An O atom (bonded to 1 In, 1 Ga and 2 Zn; 3.85 Å from the defect) at interstitial H (charge -1; as H on metal; nearest metals Zn at 1.6 Å, Ga at 2.0 Å, Zn at 2.2 Å, Zn at 2.8 Å and Ga at 2.9 Å) in amorphous InGaZnO4 (cooled at 3 K/ps) was studied in r²SCAN (remark: not checked against measurements; a learned potential made the glass; usually not the lowest form at this charge; without the cell's charged background, about 0.2 eV higher per unit of positive charge; with the core hole its sign may differ), where its O 1s BE shift (initial state only) vs. mean O BE of the defect-free film equals 0.26 eV and its change in the atom's initial-state O 1s binding energy on introducing the defect equals -0.26 eV.